CoPd2Se6 (cobalt palladium selenide) (C2/m) by r²SCAN+rVV10 → unscreened Drude plasma frequency ħω_p 2.54 eV, lowest bare plasma energy over all polarisations 1.51 eV, first (lowest) plasmon energy 20.18 eV, solar absorptance αs (opaque) 48 %, luminous transmittance of a 10 nm thick film 23 %, energy width ΔE of the hyperbolic window 0.00 eV
Ni5Ge3 (nickel germanide) (Cmmm) by r²SCAN → NN Ni–Ge separation 2.31 Å, dNN(Ni–Ni) 2.50 Å
Pd4SbAs (Cmc21) by r²SCAN → Pd 4d PDOS at EF (states/eV/Pd atom) 0.18, Sb 5s PDOS at EF (states/eV/Sb atom) 0.057, Sb 5p PDOS at EF (states/eV/Sb atom) 0.29, As 4s PDOS at EF (states/eV/As atom) 0.060, As 4p PDOS at EF (states/eV/As atom) 0.31
intermetallic Ba4Pt3Cu (Pmm2) by r²SCAN → elastic stiffness constant C11 63.7 GPa, elastic stiffness constant C12 30.4 GPa, elastic stiffness constant C13 28.5 GPa, elastic stiffness constant C22 62.8 GPa, elastic stiffness constant C23 27.9 GPa, elastic stiffness constant C33 49.5 GPa
intermetallic Sr2Zn2Ga (C2/m) by r²SCAN → electric field gradient (EFG) Vzz at gallium nuclei 4.78 ×10²¹ V/m², EFG asymmetry parameter η at the Ga site 0.37, size of the Ga NMR quadrupolar coupling CQ 19.8 MHz, highest-frequency Ga NQR line 10.1 MHz
Sr3MoO6 (R-3) by r²SCAN → bulk modulus B0 102 GPa
La2Ag2In3 (C2/m) by r²SCAN → volume-normalised absorption cross-section of a small spherical particle in water over 400–700 nm 19 μm²/μm³, volume-normalised absorption cross-section of a small spherical particle in water over 700–1350 nm 5.3 μm²/μm³
Hg2SeS (P3m1) by HSE06 → computed E_gap 0.0 eV
K2ZnGeO4 (Pca21) by r²SCAN → E_f -1.9 eV per atom
Ca3Pt7Au2 (R-3m) by r²SCAN → real part of the dielectric constant at a wavelength of 633 nm -8.6, ε″(633 nm) 23
Na3CeTh2Te6 (sodium cerium thorium telluride) (C2/m) by r²SCAN+rVV10 → E_f -1.4 eV per atom
Sr2MgWO6 (C2/m) by r²SCAN → average QTAIM atomic volume of Sr 15.8 Å^3, average QTAIM atomic volume of Mg 4.5 Å^3, average QTAIM atomic volume of W 8.3 Å^3, average QTAIM atomic volume of O 13.2 Å^3
Cs2LiCuF6 (cesium lithium copper fluoride) (P-3m1) by r²SCAN → electric field gradient (EFG) Vzz at cesium nuclei 4.79 ×10²¹ V/m², EFG asymmetry parameter η at the Cs site 0.00, size of the Cs NMR quadrupolar coupling CQ 0.398 MHz, highest-frequency Cs NQR line 0.085 MHz, electric field gradient (EFG) Vzz at lithium nuclei 0.095 ×10²¹ V/m², EFG asymmetry parameter η at the Li site 0.00
In2TiF6 (C2/m) by HSE06 → computed minimum direct band gap 2.31 eV, computed E_gap with SO coupling 2.10 eV
Li6BiP (lithium bismuth phosphide) (R-3m) by r²SCAN → computed minimum direct band gap 1.83 eV, computed E_gap with SO coupling 0.39 eV
LiAgC2 (P-6m2) by r²SCAN → bandgap (r2SCAN, SOC not included) 1.51 eV
lithium tantalate (P4mm) by r²SCAN → slope of Eg versus pressure 4.5 meV/GPa, computed dE_g/d ln V -0.70 eV, computed rate of change of the minimum vertical gap with the natural logarithm of volume 1.74 eV, inverse volume compressibility 154 GPa; vs expt.: LiTaO3 (R3c): bulk modulus 124.6 GPa (single crystal, 298 K, constant E, Reuss value from measured single-crystal elastic constants)
intermetallic Co4Al11 (P-1) by r²SCAN → NN Co–Al separation 2.29 Å
CoCl2·2H2O (C2/m) by HSE06 → computed minimum direct band gap 4.71 eV
C3H9Al3NO14P3 (Cc) by HSE06 → computed minimum direct band gap 6.64 eV, computed E_gap with SO coupling 6.62 eV
K6SrO4 (potassium strontium oxide) (P63mc) by r²SCAN → energy above the ground-state hull 30 meV per atom, cohesive energy Ec 3.13 eV per atom, volumetric mass density 2.79 g/cm3
C13H10Cl5NO (P-1) by r²SCAN+rVV10 shifted to the HSE06 gap → absorption threshold for vertical transitions at α = 1 μm⁻¹ 4.47 eV, computed onset energy in excess of the band gap Eg 0.16 eV, absorption threshold for vertical transitions at α = 10 μm⁻¹ 4.62 eV, direct contribution to the absorption coefficient at 589 nm 0.00 per μm, ideal solar cell efficiency for a 0.5 μm thick absorber with direct absorption only 0.0 %
CsTl2PBr6 (R3m) by r²SCAN+rVV10 → average QTAIM atomic volume of Cs 38.4 Å^3, average QTAIM atomic volume of Tl 33.5 Å^3, average QTAIM atomic volume of P 14.6 Å^3, average QTAIM atomic volume of Br 36.5 Å^3
Cr5P3 (P63/mcm) by r²SCAN → per-atom electron population of the occupied Cr(3d) states 5.3, centroid of the occupied Cr 3d PDOS (EF = 0) -2.54 eV, per-atom electron population of the occupied P(3p) states 3.6, centroid of the occupied P 3p PDOS (EF = 0) -5.63 eV
Rb5Li6B11O22 (C2) by r²SCAN → electron effective mass mn* (density of states) 0.64 m_e, effective density of states in the conduction band at 300 K 1.3e+19 per cm³, energy offset of the second conduction band from the first 0.75 eV, valence-band hole effective mass 18 m_e, effective hole mass for density of states calculations 13 m_e, effective density of states at the valence band edge at 300 K 1.2e+21 per cm³
Fr2TlPdF6 (francium thallium palladium fluoride) (Fm-3m) by r²SCAN → computed E_gap 0.3 eV
intermetallic MgTiPt (P-3m1) by r²SCAN → per-atom electron population of the occupied Ti(3d) states 3.0, centroid of the occupied Ti 3d PDOS (EF = 0) -2.03 eV, per-atom electron population of the occupied Pt(5d) states 9.0, centroid of the occupied Pt 5d PDOS (EF = 0) -3.94 eV
Ni3TiSb2(PO4)6 (R3) by r²SCAN+U → per-atom electron population of the occupied Ni(3d) states 8.2, occupied Ni 3d band centre relative to the VBM -2.50 eV, per-atom electron population of the occupied Ti(3d) states 1.9, occupied Ti 3d band centre relative to the VBM -4.56 eV, per-atom electron population of the occupied Sb(5s) states 1.3, occupied Sb 5s band centre relative to the VBM -7.37 eV
ScOsO4 (scandium osmium oxide) (P21/c) by r²SCAN → separation of the two highest valence bands in the VBM spin channel 0.00 eV
Pd6Ge2Si (P-62m) by r²SCAN → reflectance (λ = 450 nm) 55 %, reflectance (λ = 550 nm) 55 %, reflectance (λ = 633 nm) 51 %, reflectance (λ = 650 nm) 50 %
V3SiC (Pnma) by r²SCAN → V 3d PDOS at EF (states/eV/V atom) 0.79, Si 3p PDOS at EF (states/eV/Si atom) 0.046, C 2p PDOS at EF (states/eV/C atom) 0.052
Cs2Ag2ZrTe4 (cesium silver zirconium telluride) (C222) by r²SCAN+rVV10 → NN Zr–Te separation 2.76 Å, NN Ag–Te separation 2.81 Å, NN Cs–Te separation 3.90 Å